{"formula": "Zr2SiGe", "sg": "Pmmm", "case": "in the Ti2SiGe lattice", "xc": "DFT (PBEsol)", "mean distance to the nearest neighbour [Å]": 2.614, "mean distance from the Zr site to its 12 nearest neighbours [Å]": 2.774}
{"formula": "Cu2ZnSnS3Se", "sg": "P1", "case": "+3.6% [010] uniaxial strain, lateral dimensions fixed", "xc": "r2SCAN meta-GGA", "mean distance to the nearest neighbour [Å]": 2.365, "shortest distance from Zn to its first shell of neighbours [Å]": 2.367, "longest distance from Zn to its first shell of neighbours [Å]": 2.474}
{"formula": "NaFe4Sb12 skutterudite", "case": "under biaxial strain of +4.5% in the (001) plane, other dimensions fixed", "xc": "DFT (PBE)", "mean distance to the nearest neighbour [Å]": 2.671, "shortest distance from Sb to its first shell of neighbours [Å]": 2.584, "longest distance from Sb to its first shell of neighbours [Å]": 2.665}
{"formula": "SnGe3O8", "sg": "C2/m", "case": "on the lattice of SnSi3O8", "xc": "DFT-LDA", "mean distance to the nearest neighbour [Å]": 1.822, "mean distance from the Ge site to its 6 nearest neighbours [Å]": 1.825}